Simulation summary

S-doped 4H-SiC (P6₃mc, 1.56% of C sites substituted, 7.6×10²⁰ cm⁻³), periodic array of neutral dopants, site beside 4 Si (hexagonal), at the undoped r2SCAN lattice, site symmetry m, no spin-orbit coupling by TASK on r²SCAN geometries (remark: not checked against measurements; another form is close in energy, and other methods may prefer it) -> computed in-gap impurity band centroid above the valence band edge 2.24 eV, computed lower edge of the in-gap impurity band relative to the VBM 1.93 eV, computed E_top − E_VBM for the impurity band in the gap 2.37 eV, in-gap impurity band filling 100 %, weight of the in-gap impurity states on the S site 2 %, total projected weight of the in-gap impurity states on S's neighbors 25 %
Zn2SnO4 (P4122) with Sb on 6.25% of the Zn sites (1.5×10²¹ cm⁻³), periodic array of neutral dopants, site beside 4 O, at the undoped r2SCAN lattice, site symmetry 2, no spin-orbit coupling by TASK on r²SCAN geometries (remark: not checked against measurements) -> computed in-gap impurity band centroid above the valence band edge 1.10 eV, computed lower edge of the in-gap impurity band relative to the VBM 0.83 eV, computed E_top − E_VBM for the impurity band in the gap 1.18 eV, in-gap impurity band filling 100 %, weight of the in-gap impurity states on the Sb site 28 %, total projected weight of the in-gap impurity states on Sb's neighbors 49 %
2H-MoSe₂ (P63/mmc) with a substitutional Si_Se density of 6.7×10²⁰ cm⁻³ (2.08% of the Se sublattice), bulk layered crystal, periodic array of neutral dopants, at the undoped r2SCAN+rVV10 lattice, no spin-orbit coupling by TASK on r²SCAN+rVV10 geometries (remark: not checked against measurements) -> computed in-gap impurity band centroid above the valence band edge 0.89 eV, computed lower edge of the in-gap impurity band relative to the VBM 0.83 eV, computed E_top − E_VBM for the impurity band in the gap 1.02 eV, in-gap impurity band filling 0.0 %, weight of the in-gap impurity states on the Si site 23 %, total projected weight of the in-gap impurity states on Si's neighbors 28 %